Calculated properties

At the r²SCAN+U+rVV10 level, La1 Mo1 O3 (Pnma) shows a largest atomic magnetic moment of 1.65 μB, a Js of 0.00 T and a ferromagnetic stabilization energy relative to the lowest competing magnetic order of -96 meV per magnetic atom. According to r²SCAN, Cs1 Fe1 Te2 (I-4m2) has a largest atomic magnetic moment of 3.45 μB and a Js of 0.00 T. At the r²SCAN+rVV10 level, fergusonite-type EuTaO4 (remark: the magnetic order is undecided) shows a largest atomic magnetic moment of 5.94 μB, a Js of 0.93 T and a ferromagnetic stabilization energy relative to the lowest competing magnetic order of 0.0 meV per magnetic atom. At the r²SCAN+U level, Fe1 O3 Tb1 (Pnma) (remark: 4f moments left out) shows a largest atomic magnetic moment of 3.94 μB, a Js of 0.00 T and a ferromagnetic stabilization energy relative to the lowest competing magnetic order of -209 meV per magnetic atom. In experiments on it, the ordered moment is 8.6 μB (for Tb, 1.5 K) and the saturation magnetisation is 0.0137 T (orthoferrite, weak net moment of canted antiferromagnet). According to r²SCAN, Cr1 Mg1 Nb2 O6 (R3) has a largest atomic magnetic moment of 2.09 μB, a Js of 0.00 T, an abs(P(EF)) of 100 % and a ferromagnetic stabilization energy relative to the lowest competing magnetic order of 17 meV per magnetic atom. According to r²SCAN, Co1 Fe2 Mn1 Sc2 (C2/m) has a largest atomic magnetic moment of 3.15 μB, a Js of 0.94 T, an abs(P(EF)) of 39 % and a ferromagnetic stabilization energy relative to the lowest competing magnetic order of 58 meV per magnetic atom. At the r²SCANh level, LiAgNiF6 (P42nm) shows a largest atomic magnetic moment of 1.63 μB, a Js of 0.00 T and a ferromagnetic stabilization energy relative to the lowest competing magnetic order of -54 meV per magnetic atom. At the r²SCAN+rVV10 level, Mg1 Mn4 Te5 (C2221) shows a largest atomic magnetic moment of 4.45 μB, a Js of 0.00 T and a ferromagnetic stabilization energy relative to the lowest competing magnetic order of -116 meV per magnetic atom. At the r²SCAN+U level, Ge1 Li2 Mn1 O4 (Pmn21) shows a largest atomic magnetic moment of 4.08 μB, a Js of 0.00 T and a ferromagnetic stabilization energy relative to the lowest competing magnetic order of -4 meV per magnetic atom. At the r²SCAN level, Ca2RhN2 (I4/mmm) shows a largest atomic magnetic moment of 0.44 μB, a Js of 0.00 T, an abs(P(EF)) of 0.0 % and a ferromagnetic stabilization energy relative to the lowest competing magnetic order of -23 meV per magnetic atom. According to r²SCAN+U, F4 K2 Mn1 O1 (P4/mmm) has a largest atomic magnetic moment of 2.37 μB, a Js of 0.00 T and a ferromagnetic stabilization energy relative to the lowest competing magnetic order of -114 meV per magnetic atom. At the r²SCAN+rVV10 level, Cl4 Na1 Ti1 (P21/c) (remark: the magnetic order is undecided) shows a largest atomic magnetic moment of 0.81 μB, a Js of 0.08 T and a ferromagnetic stabilization energy relative to the lowest competing magnetic order of 0.0 meV per magnetic atom. According to r²SCAN+U, Fe1 Na1 O3 Rb1 (Cmcm) has a largest atomic magnetic moment of 3.14 μB, a Js of 0.00 T and a ferromagnetic stabilization energy relative to the lowest competing magnetic order of -87 meV per magnetic atom. According to r²SCAN, Ac1 Mn1 O3 (Pm-3m) has a largest atomic magnetic moment of 3.39 μB, a Js of 0.75 T and an abs(P(EF)) of 100 %. At the r²SCAN+U level, Cd1 F5 Fe1 (C2/c) shows a largest atomic magnetic moment of 4.05 μB, a Js of 0.00 T and a ferromagnetic stabilization energy relative to the lowest competing magnetic order of -39 meV per magnetic atom. According to r²SCAN+rVV10, Co1 Ni1 Sn1 (P63/mmc) has a largest atomic magnetic moment of 1.24 μB and a ferromagnetic stabilization energy relative to the lowest competing magnetic order of -17.6 meV per magnetic atom. At the r²SCAN level, Ag1 Fe1 Mn2 Se4 (I-42m) shows a largest atomic magnetic moment of 4.12 μB, a Js of 0.00 T and a ferromagnetic stabilization energy relative to the lowest competing magnetic order of -451 meV per magnetic atom. At the r²SCAN level, Cs5MnO4 (P-1) shows a largest atomic magnetic moment of 2.97 μB, a Js of 0.00 T and a ferromagnetic stabilization energy relative to the lowest competing magnetic order of -30 meV per magnetic atom. According to r²SCAN, O3 Os1 Rb1 (P63/mmc) has a largest atomic magnetic moment of 0.89 μB, a Js of 0.00 T and a ferromagnetic stabilization energy relative to the lowest competing magnetic order of -120 meV per magnetic atom. At the r²SCAN level, Li2MnF6 (Im-3) (remark: the magnetic order is undecided) shows a largest atomic magnetic moment of 2.44 μB and a Js of 0.11 T. At the r²SCAN level, MnRuOs3 (Pmma) shows a largest atomic magnetic moment of 3.42 μB, a Js of 0.00 T, an abs(P(EF)) of 0.0 % and a ferromagnetic stabilization energy relative to the lowest competing magnetic order of -262 meV per magnetic atom. At the r²SCAN+U level, F3 Hg1 Mo1 (Pm-3m) shows a largest atomic magnetic moment of 1.84 μB, a Js of 0.00 T and a ferromagnetic stabilization energy relative to the lowest competing magnetic order of -64 meV per magnetic atom. According to r²SCAN, Ba2 Fe3 Na1 O7 (R3) has a largest atomic magnetic moment of 3.54 μB, a Js of 0.00 T and a ferromagnetic stabilization energy relative to the lowest competing magnetic order of -162 meV per magnetic atom. According to GGA-PBE, Li1 Mg1 Ni2 O4 (Imma) has a largest atomic magnetic moment of 1.54 μB, a Js of 0.48 T, an abs(P(EF)) of 100 % and a ferromagnetic stabilization energy relative to the lowest competing magnetic order of 0.0 meV per magnetic atom.